First-principles data

Ta2Sn3S6Se4 (space group P3m1) by rev-vdW-DF2 => atomic volume 22.6 Å³/atom